DFT (r2SCAN) gives Hf0.5Zr0.5O2 in the polar orthorhombic Pca2_1 structure with La replacing 6.25% and Sc replacing 6.25% of the cations, charge-balanced by vacancies on 3.12% of the O sites (stress-free, Hf14Zr14La2Sc2O62 SQS supercell, one configuration) (remark: not checked against measurements; the polar phase is strongly distorted) a computed band gap (counting any defect levels) of 4.27 eV.
hybrid DFT (HSE06) gives lutetium and tantalum co-doped tetragonal-phase HfO2 (P42/nmc), at 12.5% and 12.5% of cation sites, respectively (stress-free, Hf24Lu4Ta4O64 SQS supercell, one configuration) (remark: not checked against measurements; the tetragonal cell is distorted, and is tetragonal only on average) a computed band gap (counting any defect levels) of 5.42 eV.